Computed values

O$_{5}$Ti$_{2}$V (C2/c) by Boltzmann equation in the hybrid HSE06 (remark: without scattering by spins, k-mesh untested) => ratio of the lattice thermal conductivity in HSE06 at 300 K in the best direction to that in the worst 1.23, lattice thermal conductivity in HSE06 at 300 K in the worst direction 8.17 W/(m K), mean lattice thermal conductivity at 300 K by the Boltzmann equation in HSE06 8.99 W/(m K)
Sm2Te3 (Pnma) by Boltzmann equation in the hybrid HSE06 (remark: k-mesh untested) => ratio of the lattice thermal conductivity in HSE06 at 300 K in the best direction to that in the worst 1.64, lattice thermal conductivity in HSE06 at 300 K in the worst direction 1.35 W/(m K), mean lattice thermal conductivity at 300 K by the Boltzmann equation in HSE06 1.70 W/(m K)
Al$_{2}$GaP$_{3}$ (Cc) by Boltzmann equation in the hybrid HSE06 => ratio of the lattice thermal conductivity in HSE06 at 300 K in the best direction to that in the worst 1.18, lattice thermal conductivity in HSE06 at 300 K in the worst direction 36.24 W/(m K), mean width of the phonons, as a share of their frequency, in HSE06 at 300 K 0.4 %, mean lattice thermal conductivity at 300 K by the Boltzmann equation in HSE06 39.88 W/(m K)
V2O3 (C2/c) by Boltzmann equation in the hybrid HSE06 (remark: without scattering by spins) => ratio of the lattice thermal conductivity in HSE06 at 300 K in the best direction to that in the worst 1.12, lattice thermal conductivity in HSE06 at 300 K in the worst direction 20.89 W/(m K), mean lattice thermal conductivity at 300 K by the Boltzmann equation in HSE06 22.04 W/(m K)
ilmenite-type MnO$_{3}$Sn by Boltzmann equation in the hybrid HSE06 (remark: without scattering by spins) => ratio of the lattice thermal conductivity in HSE06 at 300 K in the best direction to that in the worst 1.33, lattice thermal conductivity in HSE06 at 300 K in the worst direction 6.61 W/(m K), mean lattice thermal conductivity at 300 K by the Boltzmann equation in HSE06 8.04 W/(m K)
Ca5VO6 (C2/m) by Boltzmann equation in the hybrid HSE06 (remark: without scattering by spins) => ratio of the lattice thermal conductivity in HSE06 at 300 K in the best direction to that in the worst 1.16, lattice thermal conductivity in HSE06 at 300 K in the worst direction 14.84 W/(m K), mean lattice thermal conductivity at 300 K by the Boltzmann equation in HSE06 15.87 W/(m K)
InLa$_{3}$Te$_{2}$ (Immm) by Boltzmann equation in the hybrid HSE06 (remark: without scattering by electrons; metallic, and in good metals electrons carry most of the heat; the lattice part leaves out scattering by electrons, so may be too high) => ratio of the lattice thermal conductivity in HSE06 at 300 K in the best direction to that in the worst 1.66, lattice thermal conductivity in HSE06 at 300 K in the worst direction 11.61 W/(m K), mean lattice thermal conductivity at 300 K by the Boltzmann equation in HSE06 14.21 W/(m K)
Bi$_{2}$CuFeO$_{6}$ (R3) by Boltzmann equation in the hybrid HSE06 (remark: without scattering by spins, k-mesh untested) => ratio of the lattice thermal conductivity in HSE06 at 300 K in the best direction to that in the worst 1.38, lattice thermal conductivity in HSE06 at 300 K in the worst direction 2.53 W/(m K), mean lattice thermal conductivity at 300 K by the Boltzmann equation in HSE06 3.18 W/(m K)
Mn$_{4}$O$_{9}$Ta$_{2}$ (P-3c1) by Boltzmann equation in the hybrid HSE06 (remark: without scattering by spins) => ratio of the lattice thermal conductivity in HSE06 at 300 K in the best direction to that in the worst 1.18, lattice thermal conductivity in HSE06 at 300 K in the worst direction 3.58 W/(m K), mean lattice thermal conductivity at 300 K by the Boltzmann equation in HSE06 3.79 W/(m K)
Ba2Cu3O5 (Cmmm) by Boltzmann equation in the hybrid HSE06 (remark: without scattering by spins) => ratio of the lattice thermal conductivity in HSE06 at 300 K in the best direction to that in the worst 2.14, lattice thermal conductivity in HSE06 at 300 K in the worst direction 3.15 W/(m K), mean lattice thermal conductivity at 300 K by the Boltzmann equation in HSE06 4.99 W/(m K)
β-AsCrO$_{4}$ by Boltzmann equation in the hybrid HSE06 (remark: without scattering by spins) => ratio of the lattice thermal conductivity in HSE06 at 300 K in the best direction to that in the worst 1.04, lattice thermal conductivity in HSE06 at 300 K in the worst direction 15.64 W/(m K), mean lattice thermal conductivity at 300 K by the Boltzmann equation in HSE06 15.94 W/(m K)